crystal & system & functional & remark & result \\
\hline
α-cristobalite SiO2(101) with single silanols (one OH per surface Si) at 4.9 per nm² & reaction O-Ru(C5H5)* + H2 → O-RuH* + CpH (co-reactant's ligand exchange; following O-H* + RuCp2 → O-Ru(C5H5)* + CpH; the grafted Ru is bonded to one O and one OH of the surface), surface cell area 1.63 nm² & r2SCAN+rVV10 & - & new Ru-H bond length in the product 1.57 angstrom \\
a-Al2O3 (7.2 OH/nm²) after the reaction O-H* + Ru(tmm)(CO)3 → O-Ru(CO)3(tmm·H)* & reaction Ru(CO)3(tmm·H)* + H2 → RuH(CO)3* + tmm·H2, 1.11 nm² surface unit cell & r2SCAN+rVV10 & one patch of a glass that a learned potential made; the precursor's own reaction is doubtful; the slab has a lower form & newly formed Ru-H bond length in the product 1.62 angstrom \\